formula & symmetry & method & result \\
\hline
rhombohedral RhAuGe2 (rhodium gold germanide) & R-3m & DFT (r2SCAN) & computed band gap with SOC 0.00 eV \\
tetragonal Mg8Al intermetallic & I4/mmm & DFT (r2SCAN) & dNN(Mg–Mg) 3.05 Å; first-neighbor distance r(Mg–Al) 3.09 Å \\
tetragonal Pd12InGa3 intermetallic & P4/mmm & DFT (r2SCAN) & g(EF) 0.78 per eV per atom \\
orthorhombic Ti5Pd4Cu intermetallic & Pmmm & DFT (r2SCAN) & elastic constant C11 265 GPa; elastic constant C12 135 GPa; elastic constant C13 71.3 GPa; elastic constant C22 234 GPa; elastic constant C23 136 GPa; elastic constant C33 242 GPa \\